Calculated properties

Calculations on the gas-phase dissociation Rh(OMe)2 → Rh(OMe) + OCH3 with CCSD(T)//ωB97X-D3(BJ) (remark: not checked against measurements) yield a 0 K bond dissociation energy of 3.30 eV. With r²SCAN-D4//ωB97X-D3(BJ), we obtain for the gas-phase dissociation TeCl(NMe2) → TeCl + NMe2 (remark: not checked against measurements) a 0 K bond dissociation energy of 1.79 eV. With ωB97M-V//ωB97X-D3(BJ), we obtain for the gas-phase dissociation Ru(EtCp)2 → Ru(EtCp) + EtCp (remark: not checked against measurements) a 0 K bond dissociation energy of 5.91 eV. With PBE0-D3(BJ)//ωB97X-D3(BJ), we obtain for gas-phase B(SiCl3)Cl2 fragmentation yielding BCl2 and SiCl3 (remark: not checked against measurements) a 0 K bond dissociation energy of 3.59 eV. Calculations on the gas-phase dissociation ZnMeF → ZnF + CH3 with r²SCAN-D4//ωB97X-D3(BJ) (remark: not checked against measurements) yield a 0 K bond dissociation energy of 3.07 eV. With B2GP-PLYP-D3(BJ)//ωB97X-D3(BJ), we obtain for the reaction TeI4(g) → TeI3(g) + I(g) (remark: not checked against measurements) a 0 K bond dissociation energy of 1.15 eV. With B2GP-PLYP-D3(BJ)//ωB97X-D3(BJ), we obtain for the gas-phase dissociation Nb(NtBu)(OH)3 → Nb(OH)3 + NtBu (remark: not checked against measurements; a ground state's spin is unsure) a 0 K bond dissociation energy of 6.00 eV. With B2GP-PLYP-D3(BJ)//ωB97X-D3(BJ), we obtain for the gas-phase dissociation Co(SiH3)(CO)4 → Co(CO)4 + SiH3 (remark: not checked against measurements; the double hybrid and the other functionals disagree; spin-contaminated) a 0 K bond dissociation energy of 4.43 eV. Calculations on the gas-phase dissociation PCl2(OSiMe3) → PCl(OSiMe3) + Cl with B2GP-PLYP-D3(BJ)//ωB97X-D3(BJ) (remark: not checked against measurements) yield a 0 K bond dissociation energy of 3.44 eV. Calculations on the gas-phase dissociation Mg(iPr)Cl → Mg(iPr) + Cl with r²SCAN-D4//ωB97X-D3(BJ) (remark: not checked against measurements) yield a 0 K bond dissociation energy of 4.76 eV. Calculations on the reaction WCl5(NCO)(g) → WCl4(NCO)(g) + Cl(g) with PBE0-D3(BJ)//ωB97X-D3(BJ) (remark: not checked against measurements) yield a 0 K bond dissociation energy of 2.29 eV. With ωB97M-V//ωB97X-D3(BJ), we obtain for the gas-phase dissociation SiMe3(OPh) → SiMe3 + OPh (remark: not checked against measurements) a 0 K bond dissociation energy of 4.41 eV. With CCSD(T)//ωB97X-D3(BJ), we obtain for the gas-phase dissociation ReO(OMe) → Re(OMe) + O (remark: not checked against measurements; some of this molecule's thresholds have a large triples correction) a 0 K bond dissociation energy of 7.04 eV. Calculations on the gas-phase dissociation SiH2(NHtBu)2 → SiH2(NHtBu) + NHtBu with B2GP-PLYP-D3(BJ)//ωB97X-D3(BJ) (remark: not checked against measurements) yield a 0 K bond dissociation energy of 4.27 eV. Calculations on the reaction RuF2(OH)(g) → RuF(OH)(g) + F(g) with CCSD(T)//ωB97X-D3(BJ) (remark: not checked against measurements) yield a 0 K bond dissociation energy of 3.48 eV. With ωB97M-V//ωB97X-D3(BJ), we obtain for the gas-phase dissociation MoCp(OH) → MoCp + OH (remark: not checked against measurements) a 0 K bond dissociation energy of 5.34 eV. With r²SCAN-D4//ωB97X-D3(BJ), we obtain for the gas-phase dissociation Ta(SH)5 → Ta(SH)4 + SH (remark: not checked against measurements) a 0 K bond dissociation energy of 2.55 eV. Calculations on gas-phase PtBr2(CO)2 fragmentation yielding PtBr2(CO) and CO with r²SCAN-D4//ωB97X-D3(BJ) (remark: not checked against measurements) yield a 0 K bond dissociation energy of 1.90 eV. With ωB97M-V//ωB97X-D3(BJ), we obtain for the reaction SiFCl(g) → SiF(g) + Cl(g) (remark: not checked against measurements) a 0 K bond dissociation energy of 4.74 eV. Calculations on the gas-phase dissociation SiMe2Ph → SiMe2 + Ph with B2GP-PLYP-D3(BJ)//ωB97X-D3(BJ) (remark: not checked against measurements) yield a 0 K bond dissociation energy of 3.28 eV. With r²SCAN-D4//ωB97X-D3(BJ), we obtain for the gas-phase dissociation SnMe3Cl → SnMe3 + Cl (remark: not checked against measurements) a 0 K bond dissociation energy of 4.22 eV. With B2GP-PLYP-D3(BJ)//ωB97X-D3(BJ), we obtain for gas-phase VO(NH2) fragmentation yielding VO and NH2 (remark: not checked against measurements) a 0 K bond dissociation energy of 3.29 eV. With B2GP-PLYP-D3(BJ)//ωB97X-D3(BJ), we obtain for the reaction RhOBr2(g) → RhBr2(g) + O(g) (remark: not checked against measurements) a 0 K bond dissociation energy of 4.21 eV. Calculations on the reaction WCl3Br(g) → WCl3(g) + Br(g) with r²SCAN-D4//ωB97X-D3(BJ) (remark: not checked against measurements) yield a 0 K bond dissociation energy of 3.43 eV. Calculations on the gas-phase dissociation StBu → (CH3)2CS + CH3 (parent molecule: tert-butanethiyl radical) with PBE0-D3(BJ)//ωB97X-D3(BJ) (remark: not checked against measurements) yield a 0 K bond dissociation energy of 1.41 eV. With B2GP-PLYP-D3(BJ)//ωB97X-D3(BJ), we obtain for the gas-phase dissociation GeMeCl3 → GeMeCl2 + Cl (remark: not checked against measurements) a 0 K bond dissociation energy of 4.00 eV. Calculations on the gas-phase dissociation SnMeI2 → SnMeI + I with CCSD(T)//ωB97X-D3(BJ) (remark: not checked against measurements) yield a 0 K bond dissociation energy of 1.34 eV. With CCSD(T)//ωB97X-D3(BJ), we obtain for the gas-phase dissociation SiF(OMe)2 → Si(OMe)2 + F (remark: not checked against measurements) a 0 K bond dissociation energy of 4.52 eV. With CCSD(T)//ωB97X-D3(BJ), we obtain for the reaction TeOF3(g) → TeOF2(g) + F(g) (remark: not checked against measurements) a 0 K bond dissociation energy of 1.78 eV. Calculations on gas-phase BF3(OH2) fragmentation yielding BF3 and H2O with PBE0-D3(BJ)//ωB97X-D3(BJ) (remark: not checked against measurements) yield a 0 K bond dissociation energy of 0.31 eV. With B2GP-PLYP-D3(BJ)//ωB97X-D3(BJ), we obtain for the reaction CHF2(g) → CF2(g) + H(g) (remark: not checked against measurements) a 0 K bond dissociation energy of 2.77 eV. Calculations on the gas-phase dissociation HfCl4(CO) → HfCl4 + CO with PBE0-D3(BJ)//ωB97X-D3(BJ) (remark: not checked against measurements) yield a 0 K bond dissociation energy of 0.28 eV.